Computed values

r2SCAN+SOC run on HfPtGe (No. 157), cobalt on the platinum site (Co_Pt), sublattice concentration 1/9 (remark: doubtful: the cells may differ in a second way, such as a distortion that only some of them made, so their differences needn't come from the stated change) finished: density of states within about 0.4 eV of the Fermi level = 0.376 states/eV per atom